When MgZn₃Hf₄N₈ (space group C2) is calculated with revTPSS (remark: doubtful: it includes the strain energy of another functional's geometry), the formation enthalpy is -1.0 eV/atom. We ran vdW-DF-cx on CdBi2S4 (space group R-3m) (remark: doubtful: it includes the strain energy of another functional's geometry) and found that its formation enthalpy is -0.5 eV/atom. When Zr₂Ta₂NbRu (space group C2/m) is calculated with r2SCAN, the formation enthalpy is -0.3 eV/atom. When Au₂CdSiSeTe₃ (space group P1) is calculated with LDA (remark: doubtful: it includes the strain energy of another functional's geometry), the formation enthalpy is 0.0 eV/atom. We ran LDA on TiPt (space group R3̄m) and found that its formation enthalpy is -0.6 eV/atom. We ran r2SCAN on Hf₆RuTeSe (space group P6̄) and found that its formation enthalpy is -0.6 eV/atom. When C₂₈H₂₄N₂O₄Se₄ (space group P1̄) is calculated with r²SCAN+D3(BJ), the formation enthalpy is -0.1 eV/atom. We ran PBEsol on BaZnSb₂ (space group P4/nmm) and found that its formation enthalpy is -0.6 eV/atom.